At the r²SCAN level, a Zn atom (with a share of the trapped electrons; neighbours O at 2.00, 2.08 and 2.18 Å; nearest metal Ga at 2.51 Å; 2.6 Å from the defect) at interstitial H (charge -1; as a hydroxyl; nearest metals Ga at 2.4 Å, Ga at 2.6 Å, Zn at 2.6 Å, Ga at 2.7 Å and Zn at 2.9 Å) in amorphous Ga-Zn oxide (Ga:Zn = 5:1) (remark: a learned potential made the glass; metals trap two of the electrons; includes a lasting rearrangement of the glass) shows a s-electron gain inside the atomic sphere vs. the same atom with no defect of 0.07.
According to r²SCAN, an In atom (with a share of the trapped electrons; neighbours O at 2.12, 2.23, 2.25 and 2.28 Å; H at 2.03 Å; nearest metal Ga at 2.76 Å; 1.98 Å from the defect) at an O vacancy with one H 2.8 Å away (charge -1; as H on metal; the missing O was bonded to 3 In and 1 Ga; the metals nearest to the vacant site are Ga at 1.4 Å, In at 2.0 Å, In at 2.5 Å, In at 3.6 Å and Ga at 3.9 Å) in a-InGaZnO (In:Ga:Zn = 3:1:1) (remark: a learned potential made the glass; metals trap two of the electrons, and in HSE06 such forms are almost never as stable as charge +1) has a s-electron gain inside the atomic sphere vs. the same atom with no defect of 0.08.
According to r²SCAN, an In atom (with a share of the trapped electrons; neighbours O at 2.11, 2.15, 2.15 and 2.21 Å; nearest metal In at 2.86 Å; 3.98 Å from the defect) at interstitial H (charge -1; as a hydroxyl; nearest metals In at 2.5 Å, In at 2.6 Å, In at 2.8 Å, In at 3.0 Å and In at 3.3 Å) in amorphous oxide of In and Ga in the atomic ratio 3:1 (remark: a learned potential made the glass; it may ionize in a larger cell; metals trap two of the electrons, and in HSE06 such forms are almost never as stable as charge +1) has a s-electron gain inside the atomic sphere vs. the same atom with no defect of 0.08.
At the r²SCAN level, a Zn atom (with a share of the trapped electrons; neighbours O at 2.00, 2.06 and 2.12 Å; nearest metal Ga at 2.55 Å; 2.35 Å from the defect) at interstitial H (charge -1; as a hydroxyl; nearest metals Ga at 2.3 Å, Zn at 2.3 Å, Zn at 2.6 Å, Zn at 2.7 Å and Zn at 2.8 Å) in a-InGaZnO (In:Ga:Zn = 1:3:6) (remark: a learned potential made the glass; metals trap two of the electrons, and in HSE06 such forms are almost never as stable as charge +1) shows a s-electron gain inside the atomic sphere vs. the same atom with no defect of 0.07.
At the r²SCAN level, a Ga atom (with a share of the trapped electrons; neighbours O at 1.90 and 1.90 Å; nearest metal Zn at 2.55 Å; 2.42 Å from the defect) at an O vacancy holding one H (charge -1; as H on metal; the missing O was bonded to 2 In and 1 Ga; nearest metals In at 1.9 Å, In at 2.1 Å, Ga at 2.4 Å, Ga at 3.3 Å and Ga at 3.4 Å) in a-InGaZnO (In:Ga:Zn = 3:2:1) (remark: a learned potential made the glass; it may ionize in a larger cell; metals trap two of the electrons, and in HSE06 such forms are almost never as stable as charge +1) shows a s-electron gain inside the atomic sphere vs. the same atom with no defect of 0.28.
According to r²SCAN, a Ga atom (with a share of the trapped electrons; neighbours O at 1.85, 1.90 and 1.96 Å; nearest metal In at 2.70 Å; 1.51 Å from the defect) at an O vacancy (charge 0; the missing O was bonded to 1 In and 2 Ga; nearest metals Ga at 1.5 Å, In at 1.9 Å, Ga at 2.4 Å, In at 3.2 Å and Ga at 3.6 Å) in amorphous oxide of In and Ga in the atomic ratio 1:2 (remark: a learned potential made the glass) has a s-electron gain inside the atomic sphere vs. the same atom with no defect of 0.07.
According to r²SCAN, a Ga atom (with a share of the trapped electrons; neighbours O at 1.86, 1.88 and 1.89 Å; nearest metal In at 2.86 Å; 1.56 Å from the defect) at an O vacancy (charge 0; the missing O was bonded to 2 In and 1 Ga; nearest metals Ga at 1.6 Å, In at 1.9 Å, In at 2.6 Å, Ga at 3.1 Å and In at 3.6 Å) in amorphous oxide of In and Ga in the atomic ratio 2:1 (remark: a learned potential made the glass) has a s-electron gain inside the atomic sphere vs. the same atom with no defect of 0.07.
At the r²SCAN level, an In atom (with a share of the trapped electrons; neighbours O at 2.07, 2.14, 2.15 and 2.15 Å; nearest metal In at 2.95 Å; 4.33 Å from the defect) at interstitial H (charge -1; as a hydroxyl; nearest metals In at 2.4 Å, In at 2.5 Å, In at 2.7 Å, In at 2.9 Å and Ga at 3.2 Å) in a-InGaZnO (In:Ga:Zn = 10:1:1) (remark: a learned potential made the glass; it may ionize in a larger cell; metals trap two of the electrons, and in HSE06 such forms are almost never as stable as charge +1; includes a lasting rearrangement of the glass) shows a s-electron gain inside the atomic sphere vs. the same atom with no defect of 0.05.
According to r²SCAN, an In atom (with a share of the trapped electrons; neighbours O at 2.14, 2.16, 2.22 and 2.56 Å; nearest metal Zn at 2.81 Å; 1.44 Å from the defect) at an O vacancy (charge 0; the missing O was bonded to 1 In and 3 Zn; nearest metals In at 1.4 Å, Zn at 1.9 Å, Zn at 2.0 Å, Zn at 2.2 Å and Zn at 3.2 Å) in amorphous In-Ga-Zn oxide (In:Ga:Zn = 2:1:3) (remark: a learned potential made the glass) has a s-electron gain inside the atomic sphere vs. the same atom with no defect of 0.15.